Calculated properties

## Hf4Ti2OsRu (space group P4/mmm)
SevenNet-l3i5 (machine-learned potential) results
energy of mixing from Hf2TiRu and Hf2TiOs in the P4/mmm structure: -1.825 meV/atom